Simulation summary

clean W(110) surface versus an a-HfO2 surface with 6.7 OH groups per nm², initial uptake of tetrakis(dimethylamido)hafnium after the inhibitor trimethoxy(propyl)silane (100 Pa; a layer with a one-molecule gap in each cell wherever it stays), precursor partial pressure 10 Pa
functional: transition-state theory on optB88-vdW//r2SCAN+rVV10 (no better than guessing on published processes)
remark: r2SCAN+rVV10 missed its lab check on sticking probabilities; first steps on ideal surfaces, not a film's selectivity; one patch of a glass that a learned potential made; the limits are for a further step that takes 1 s or no time; this approach missed its lab check on selectivity
lower limit of log10 of the uptake rate on W(110) over that on HfO2 (150 °C): 2.5
upper limit of log10 of the uptake rate on W(110) over that on HfO2 (150 °C): 7.7